r²SCAN+rVV10 predicts that V₃MgO₆ [R3] has a volume per atom of 9.8 Å^3/atom.
r²SCAN+D4 gives SbBr₂F [P2₁] a volume per atom of 28.6 Å^3/atom.
DFT (PBE) gives defect chalcopyrite ZnGa2S4 [I-4] a volume per atom of 21.6 Å^3/atom.
r²SCAN+rVV10 predicts that RuOF₂ [C2/m] has a volume per atom of 11.7 Å^3/atom.
r²SCAN+rVV10 predicts that SnNiCs₂Br₆ [Fm3̄m] has a volume per atom of 32.1 Å^3/atom.
r²SCAN+rVV10 gives EuSO4 [P21/m] a volume per atom of 12.6 Å^3/atom.
r²SCAN+rVV10 predicts that Ga₂AuLa [Cmcm] has a volume per atom of 21.8 Å^3/atom.
DFT (r2SCAN) predicts that Cr₂NaO₅ [C2/c] has a volume per atom of 11.5 Å^3/atom.
DFT (PBE) gives NaOCN [Fdd2] a volume per atom of 17.4 Å^3/atom.
DFT (PBE) gives TbMg9 [R-3m] (no spin) a volume per atom of 24.0 Å^3/atom.
DFT (r2SCAN) gives EuNa₂O₃ [Cmmm] a volume per atom of 14.6 Å^3/atom.
DFT (r2SCAN) predicts that Li5GeN3 [Imm2] has a volume per atom of 9.0 Å^3/atom.